* Pb4TiO6 [Cc], holes in the valence band: r²SCAN + SOC maximum power factor divided by relaxation time at 600 K 16 ×10¹⁰ W/(m K² s), maximum power factor divided by relaxation time at 900 K 18 ×10¹⁰ W/(m K² s)
* CrCo2Zn2 [I4/mmm]: DFT-r2SCAN θ_CW 246 K
* barium titanate (100) [Amm2]/barium zinc oxysulfide (010) [Cmcm] heterointerface: r²SCAN+rVV10 with HSE06 band edges ΔE_v (BaTiO3 relative to BaZnOS) -0.80 eV, ΔE_c (BaTiO3 relative to BaZnOS) -0.67 eV
* Ba2HgPuS5 [Cc]: r²SCAN+rVV10 magnetic moment on the plutonium atom 4.00 μB
* Y5Ir2Bi [I4/mcm], iridium-193 Mössbauer spectra: DFT-r2SCAN isomeric shift of iridium referred to Ir metal 2.29 mm/s, iridium quadrupole splitting Δ 1.86 mm/s, main component V_zz of the EFG tensor at Ir 11.5 ×10²¹ V/m², η_Q(Ir) 0.54
* HfFeIr [Imma]: r²SCAN + SOC orbital moment per Hf atom (M ∥ a) -0.050 μB, orbital moment per Ir atom (M ∥ a) 0.044 μB, Hf orbital magnetic moment (spin quantization axis along c) -0.040 μB, Ir orbital magnetic moment (spin quantization axis along c) 0.051 μB
* Ge8Sb57S35 glass (at.%): r²SCAN with HSE06's shift (remark: a learned potential made the glass; this method failed a lab check: Tauc gap, between like materials) calculated band gap energy by the Tauc method 0.544 eV
* Sr2Al2GeO7 [P2_1]: DFT-r2SCAN n (E ∥ b) 1.703, refractive index for light polarized at θ = 3° from z and φ = 0° from x 1.703, refractive index for light polarized at θ = 87° from z and φ = 180° from x 1.705
* MgIr3(SO4)6 [R3]: DFT-r2SCAN net spin moment μ_S from a spin-orbit calculation 0.26 μB per formula unit
* CaAg2F6 [P-1]: r²SCAN+rVV10 ΔE_hull 52 meV atom⁻¹
* Rb3NaIrO4 [C2/c]: DFT-r2SCAN size of the Ir NMR quadrupolar coupling C_Q 1073 MHz, position of the highest-frequency peak in the iridium NQR spectrum 537 MHz
* Ba3Ge2 [P4/mbm]: DFT-r2SCAN (ρλ)_max (worst transport axis) 57.3 ×10⁻¹⁶ Ω m²
* Ba5Bi2O10 [Cc], holes in the valence band: HSE06 + SOC (remark: The holes are so heavy that they may hop rather than move in bands, which the calculation assumes) 300 K Seebeck coefficient when doped to 1e+18 carriers per cubic centimeter 796 uV/K, 300 K Seebeck coefficient when doped to 1e+19 carriers per cubic centimeter 598 uV/K, 300 K Seebeck coefficient when doped to 1e+20 carriers per cubic centimeter 399 uV/K, 300 K Seebeck coefficient when doped to 1e+21 carriers per cubic centimeter 203 uV/K
* Ba5RhP [P21/m]: r²SCAN+rVV10 main component V_zz of the EFG tensor at Rh 4.55 ×10²¹ V/m², η_Q(Rh) 0.81, main component V_zz of the EFG tensor at P -1.25 ×10²¹ V/m², η_Q(P) 0.45
* Sm2(CN2)3 [C2/m], at 600 kelvin: DFT-r2SCAN phonon frequency below which 90% of the heat is carried 179 cm-1
* VFePt2 [P4/mmm]: DFT-r2SCAN main component V_zz of the EFG tensor at Pt 3.08 ×10²¹ V/m², η_Q(Pt) 0.00
* RhV2S4 [C2/m]: r²SCAN + SOC orbital contribution to the Rh magnetic moment with spins oriented along [0.05 1 0.94] -0.005 μB, orbital contribution to the V magnetic moment with spins oriented along [0.05 1 0.94] -0.013 μB, orbital contribution to the Rh magnetic moment with spins oriented along [−0.50 1 −0.72] -0.001 μB, orbital contribution to the V magnetic moment with spins oriented along [−0.50 1 −0.72] -0.015 μB
* La3Pt4Au2 [C2/m]: DFT-r2SCAN main component V_zz of the EFG tensor at Au 23.6 ×10²¹ V/m², η_Q(Au) 0.73, size of the Au NMR quadrupolar coupling C_Q 312 MHz, position of the highest-frequency peak in the gold NQR spectrum 169 MHz
* barium titanate (010) [Amm2]/AlGa3N4 (010) [Cm] [wurtzite (11-20)] heterointerface: r²SCAN+rVV10 with HSE06 band edges ΔE_v (BaTiO3 relative to AlGa3N4) -1.88 eV, ΔE_c (BaTiO3 relative to AlGa3N4) -2.10 eV
* ZrCrAl6 [P4/mmm]: r²SCAN + SOC Cr orbital magnetic moment (spin quantization axis along c) -0.006 μB, orbital moment per Zr atom (M ∥ a) -0.005 μB, orbital moment per Cr atom (M ∥ a) -0.005 μB
* La6CuAs2 [P-62m]: r²SCAN+rVV10 main component V_zz of the EFG tensor at Cu 0.84 ×10²¹ V/m², η_Q(Cu) 0.15, size of the Cu NMR quadrupolar coupling C_Q 4.49 MHz, position of the highest-frequency peak in the copper NQR spectrum 2.25 MHz, main component V_zz of the EFG tensor at As -1.59 ×10²¹ V/m², η_Q(As) 0.07
* La0.5Y0.5ScO3/La0.5Y0.5Al0.75Lu0.25O3 heterojunction grown on SrTiO3(001): a dielectric-dependent hybrid + SOC ΔE_v (La0.5Y0.5ScO3 relative to La0.5Y0.5Al0.75Lu0.25O3) 0.083 eV
* LiSbF6 [R-3], W on Sb's site, in the growth that favours it most: r²SCAN with HSE06 band edges (remark: further charges may be stable) E_form (E_F at midgap) -1.12 eV
* Ba2CuGa [Cm]: r²SCAN+rVV10 plasma frequency ω_p 2.29 eV, v_F,rms 3.57 ×10⁵ m/s, interconnect figure of merit ρλ 40.3 ×10⁻¹⁶ Ω m², smallest principal plasma frequency 1.05 eV, largest intraband plasma frequency 2.82 eV, resistivity × MFP along the best axis 26.8 ×10⁻¹⁶ Ω m²